Simulation summary

1. the aqueous cleavage of the Si-Ge bond of SiH2F-GeH3 (a cluster model of SiGe) by F⁻, 3 further explicit waters, etchant at 1 mol/L, associative path: ωB97M-V/SMD//B3LYP-D4 (remark: this method missed its lab check; ωB97M-V's barriers for Ge and SiGe are far above those from measured etch rates) ΔG‡ at 25 °C (maximum rise in G from the reactants or any prior minimum) 47.3 kJ mol⁻¹, log10(k$_{Eyring}$/s⁻¹) per bond at 25 °C with 1 mol/L etchant 4.5, log_10 of the second-order transition-state theory rate constant per bond in M⁻¹ s⁻¹ (25 °C, dilute limit) 4.8
2. shorted parallel-plate capacitor made of (0001)-oriented WZ GaN and (111)-oriented, titanium-terminated TiC electrodes, 8 cation planes thick, rock-salt TiC strained to fit the film, abrupt single-domain model: LDA on r2SCAN+rVV10 geometries (remark: the same calculation in r2SCAN+rVV10 missed its lab check; a band edge is near the Fermi level in r2SCAN+rVV10, so carriers may spill into the film; includes any change in the interface's bonding) ΔΦ$_{B}$ for electrons (P away from electrode − P toward electrode) -0.79 eV
3. Al(CH$_{3}$)F$_{2}$* → Al(CH$_{3}$)F* + F* on Rh(111): RPBE//rev-vdW-DF2 (remark: the saddle has no imaginary mode on a rigid slab) forward barrier E$_{a}$,fwd, referenced to the adsorbed reactant 1.17 eV, TS energy vs. gas-phase reactant 0.80 eV
4. CH$_{3}$C on Ru(10-11): r2SCAN+rVV10//rev-vdW-DF2 (remark: the same calculation in rev-vdW-DF2 missed its lab check) E$_{form}$ using CH$_{4}$ gas and H$_{2}$ gas as references 0.49 eV